Calculated properties

Calculations on VMo₂S₄ (space group C2/m, monoclinic) (+2.4% uniaxial deformation along [001], cell otherwise fixed) with PBEsol yield a net moment of 0.2 μB/atom.
Calculations on Mn3Co2PtNi2 (space group Fmm2) (+2.4% biaxial strain in the (001) plane, other dimensions held) with PBEsol (remark: doubtful) yield a net moment of 0.0 μB/atom.
Calculations on L12 FePd₃ (collinear AFM, moments changing sign from one (001) plane to the next) with LDA yield a net moment of 0.0 μB/atom. When FePd3 (Cu3Au type, Pm-3m) is measured, the saturation moment per atom is 1.06 μB (300 K).
With PBEsol+SOC, we obtain for HfMnCoPt (space group Pmmm, orthorhombic) a net moment of 0.9 μB/atom.
With PBEsol, we obtain for Mg₇MnO₈ (space group P4/mmm, tetragonal) (-0.5% uniaxial deformation along [110]) a net moment of 0.3 μB/atom.
With r²SCAN+SOC, we obtain for Ti (space group Pm3̄n, cubic) a net moment of 0.9 μB/atom.
With WC, we obtain for BaCo₂Si (space group Pmmn, orthorhombic) a net moment of 0.6 μB/atom.
With optB88-vdW+U+SOC, we obtain for Gd₂AgZn (space group P4/mmm, tetragonal) a net moment of 3.7 μB/atom.
Calculations on VPd7 (space group Fm-3m) with HSE06 yield a net moment of 0.1 μB/atom.
Calculations on Cr2Cu2SbS6 (space group C2/m) (spins parallel) with r²SCAN yield a net moment of 0.5 μB/atom.
Calculations on SrCo₂O₃ (space group Cmmm, orthorhombic) with PBEsol (remark: doubtful) yield a net moment of 0.5 μB/atom.
Calculations on MnTaSe₃ (space group P2₁/m, monoclinic) with r²SCAN+rVV10 (remark: doubtful: it relaxed to a cell whose proportions differ from the given one's by over 8%) yield a net moment of 0.0 μB/atom.